Simulation summary

formula	space group	case	theory	remark	⁹¹Zr Fermi contact term A_iso [MHz]
monoclinic ZrO2	P2_1/c, No. 14	Ca-for-Zr substitution neighboring a Cl-for-O substitution (Ca_Zr–Cl_O), charge 0, spin 1/2, on the O site with 3 Zr at a mean 2.09 Å, about C1 symmetry, nucleus: Zr with 7 O at 2.07 to 2.29 Å and 1 Cl at 2.87 Å, 2.13 Å from the atom with the most spin	PBEsol on HSE06 geometries	this charge is never the stable one; the isotropic part is numerically unsure by about 3 MHz; the isotropic part lacks core polarization	4.55